[SevenNet-0 (machine-learned potential)] (1 0 0) F2IO2Rb surface (Pca2_1), 12.7 Å film: surface energy = 0.2 J/m2
[PET-OMat-S (machine-learned potential)] (0 0 1) CaPb4S5 surface (Immm), 10.4 Å film: surface energy = 0.5 J/m2
[r²SCAN+D3(BJ)-ATM] (1 1 0) Lu2O7Zr2 surface (C2/m), 10.9 Å film: surface energy = 1.4 J/m2
[HSE06] Mg3Y3PtSi2 (P-62m), (10-10) surface, 12.4 Å film (remark: doubtful: it includes the strain energy of another functional's geometry): surface energy = 1.4 J/m2
[PBEsol] Ba2Pt3Zn6 (P-62m), (10-10) surface, 6.8 Å film: surface energy = 0.8 J/m2
[SevenNet-0 (machine-learned potential)] (0 1 0) AuLaSiZn2 surface (Imm2), 12.7 Å film: surface energy = 0.8 J/m2
[SevenNet-0 (machine-learned potential)] (1 0 0) BrEuH surface (P4/nmm), 6.1 Å film: surface energy = 0.4 J/m2
[HISS] Sc2ZrPd (P4/mmm), (110) surface, 4.6 Å film (remark: doubtful: it includes the strain energy of another functional's geometry): surface energy = 1.3 J/m2
[HSE06] (1 0 0) MoTa3 surface (P2_1/m), 10.6 Å film (remark: doubtful: it includes the strain energy of another functional's geometry): surface energy = 3.1 J/m2
[HSE06] (0 0 1) wolframite-type MgMoO4 surface, 4.9 Å film: surface energy = 0.5 J/m2
[LDA] (1 0 0) HfN2OZr surface (I4mm), 6.0 Å film (remark: doubtful: it includes the strain energy of another functional's geometry): surface energy = 1.4 J/m2
[BLYP] (1 1 0) Ag8Sc surface (I4/mmm), 18.3 Å film: surface energy = 0.6 J/m2
[r²SCAN] (1 0 0) BHf surface (Cmcm), 10.5 Å film: surface energy = 3.0 J/m2
[PBEsol] Cd3Hg2SeTe4 (Imm2), (100) surface, 9.1 Å film: surface energy = 0.2 J/m2
[PET-MAD-S 1.6 (machine-learned potential)] (1 0 0) Hf2N2Se surface (Immm), 12.4 Å film: surface energy = 1.8 J/m2
[r²SCAN] Ir2BiO6 (P-31m), (11-20) surface, 7.9 Å film (remark: not the ground state): surface energy = 1.4 J/m2